- BaThO3 (Pnma): HSE06 calculated least direct gap 5.53 eV
- Zr3GeO8 (P-43m): HSE06 calculated least direct gap 5.74 eV
- BiCl (C2/m): HSE06 calculated least direct gap 0.82 eV
- bismuth tribromide (BiBr3) (Pnnm): HSE06 calculated least direct gap 3.31 eV
- Ag2AlIO6 (R3): HSE06 calculated least direct gap 2.07 eV
- BeScF5 (I-4): HSE06 calculated least direct gap 9.23 eV
- LiAlPo2 (P-4m2): HSE06 calculated least direct gap 1.28 eV
- TlSb3O4I2 (Amm2): HSE06 calculated least direct gap 2.71 eV
- SnWO4 (P2/c): HSE06 calculated least direct gap 3.41 eV, density 6.28 g/cm³; vs observed: SnWO4 (β, P213): optical gap = 2.91 eV (powder, microcubes)
- antiperovskite Li3SeF: HSE06 calculated least direct gap 5.15 eV
- SnSi4 (Pnma): HSE06+D3 calculated least direct gap 0.85 eV, density 3.50 g/cm³, energy above competing phases 82 meV/atom
- lead chlorobromide (PbBrCl) (Pnma): HSE06 calculated least direct gap 4.55 eV
- rubidium lead fluoride (RbPbF3) (R3c): HSE06 calculated least direct gap 5.68 eV, calculated band gap with spin-orbit coupling 4.66 eV
- CsTlI2 (P4/mmm): r2SCAN+rVV10 calculated least direct gap 2.62 eV
- FeOCl-type zirconium nitride iodide: HSE06+D3 calculated least direct gap 2.18 eV, density 5.56 g/cm³, energy above competing phases 23 meV/atom; vs observed: density = 5.31 g/cm³ (FeOCl type, X-ray density, X-ray powder diffraction)
- BaPbW2O8 (I-4): HSE06 calculated least direct gap 5.26 eV